DFT results

We ran revTPSS on LaCN$_2$Cl (space group P2$_1$/m) (under biaxial strain of -3.6% in the (001) plane, other dimensions fixed) (remark: doubtful) and found that its reciprocal of the direction-averaged inverse hole effective mass is 0.914 m_0.

We ran r2SCAN+rVV10 on Ti$_2$TaNbCo$_{12}$ (space group P4/mmm) (remark: doubtful: it includes the strain energy of another functional's geometry) and found that its E$_f$ is -0.08 eV per atom.

We ran SOGGA11 on W2CrMn (space group Fm-3m) (remark: doubtful) and found that its Voigt–Reuss–Hill shear modulus is 104.3 GPa, its isotropic Young's modulus in the Voigt–Reuss–Hill (VRH) scheme is 275.6 GPa, its c$_{11}$ is 407.9 GPa, its Poisson's ratio (Hill) is 0.321, its polycrystalline P-wave velocity is 5.293 km/s and its aggregate shear-wave velocity V$_S$ is 2.717 km/s.

We ran DFT-LDA on FeCo$_2$Rh (space group I$\bar{4}$m2) (remark: doubtful) and found that its average volume per atom is 10.8 Å^3/atom.

We ran DFT (PBEsol) on MgInSnBi (space group P4mm) and found that its average volume per atom is 26.2 Å^3/atom.

We ran TASK on Li$_3$ReO$_4$ (space group Imm2) (remark: doubtful) and found that its reciprocal of the direction-averaged inverse hole effective mass is 0.833 m_0.

We ran HSEsol+SOC on RhPtCu$_2$Al$_2$ (space group Fmm2) and found that its electronic density of states near the Fermi level (within about 0.2 eV) is 0.357 states/eV per atom.

We ran DFT-LDA on B2 MnPd ((001) biaxial strain, ε = +2.4%) (remark: not the ground state) and found that its electronic density of states near the Fermi level (within about 0.2 eV) is 0.534 states/eV per atom, its average v$_F$ is 5.300 10⁵ m/s, its spin polarization near E$_F$ is -47.54 %, its maximum site-projected spin moment is 3.783 μB and its average in-plane stress (tensile positive) is 1.146 GPa. In the lab, unstrained MnPd (CuAuI type, P4/mmm) shows an ordered moment of 4.4 μB (for Mn, 298 K, neutron diffraction).

We ran SOGGA on GePb$_{10}$C$_3$ (space group R3m) and found that its electronic density of states near the Fermi level (within about 0.4 eV) is 0.486 states/eV per atom.

We ran SevenNet-0 (machine-learned potential) on La$_2$P (space group I4/mmm) ((001) biaxial strain, ε = -1.5%) and found that its strain energy E$_s$ is 2.490 meV per atom and its average in-plane stress (tensile positive) is -0.995 GPa.

When LiAg$_2$PCl$_6$ (space group R3) ((0001) biaxial strain, ε = -2%) is calculated with r2SCAN+D3(BJ), the average volume per atom is 30.8 Å^3/atom.

When tetragonal Cd4SSeTe2 (space group I-42m, #121) is calculated with vdW-DF3-opt2, the average volume per atom is 31.1 Å^3/atom.

We ran DFT (PBEsol) on Sb$_2$SSe$_2$ (space group Cc) and found that its average volume per atom is 28.8 Å^3/atom.

We ran rev-vdW-DF2 on HfZrVS$_6$ (space group P3m1) (under +6.75% shear between [11$\bar{2}$0] and [1$\bar{1}$00]) (remark: doubtful: the cells may differ in a second way, such as a distortion that only some of them made, so their differences needn't come from the stated change) and found that its shortest S–X distance (X in the first shell) is 2.319 Å.

We ran PET-OMAD-S (machine-learned potential) on SnHgSe2 (space group P4/mmm) and found that its softest optical mode frequency at q = 0 (negative if unstable) is 30.48 cm⁻¹.

We ran SCAN+rVV10 on Ta2CrSi2C5 (space group P3m1) (remark: doubtful: it includes the strain energy of another functional's geometry) and found that its E$_f$ is 0.07 eV per atom.